Calculated properties

formula & case & functional & remark & result \\
\hline
clean Co(0001) surface & surface Co atom (bonded to H and 9 Co; level with the adsorbate-free surface's top heavy atom; one of 2 alike) beside reacted H2 (split into 2 × H (on Co)), coverage 1.19 per nm² & RPBE ΔSCF on r2SCAN+rVV10 geometries & other products may be lower; about the mean of a spin-split line & XPS chemical shift of Co 2p3/2 from the substrate component -0.09 eV \\
bare Ir(111) & Co atom (bonded to 5 C, and to 3 Ir of the surface) of intact adsorbed CoCp2, coverage 0.98 per nm² & r2SCAN ΔSCF on r2SCAN+rVV10 geometries & not checked against measurements; partly dissociated, with a bond stretched by over 18%; less sure for a transition metal in a compound & core-level Co 2p3/2 binding-energy shift (relative to Co bonded to 7 C in gaseous CoCp(CO)2, after adding the adsorbate-free surface's work function) -2.38 eV; initial-state part of the Co 2p3/2 shift (relative to Co bonded to 7 C in gaseous CoCp(CO)2, after adding the adsorbate-free surface's work function) 0.85 eV; final-state (screening) part of the Co 2p3/2 shift (relative to Co bonded to 7 C in gaseous CoCp(CO)2, after adding the adsorbate-free surface's work function) -3.23 eV \\
bare CoSi2(111), ending in a Si-Co-Si trilayer & Co atom (in C4CoO4; bonded to 4 C, and to Si of the surface; Co-C 1.75 to 2.02 Å, Co-surface Si 2.28 Å) of reacted Co2(CO)8 (split into 2 × C4CoO4 (on Co and Si)), coverage 0.91 per nm² & PBEsol ΔSCF on r2SCAN+rVV10 geometries & not checked against measurements; other products may be lower; less sure for a transition metal in a compound & Co 2p3/2 core-electron binding energy shift (ΔCEBE) from Co attached to 5 C and another Co in an isolated Co$_2$(CO)$_8$ molecule, with the adsorbate-free slab's work function added -2.36 eV \\